Simulation summary

Compound  Space group  Method  Result
YScNi$_{4}$  F$\bar{4}$3m, No. 216  DFT-r2SCAN  formation energy -0.42 eV per atom
Fe$_{8}$Co  I4/mmm, No. 139  r2SCAN+SOC  μ$_{orb}$ of Co (spins ∥ c) 0.064 Bohr magnetons; m$_{orb}$(Co) for M ∥ a 0.063 Bohr magnetons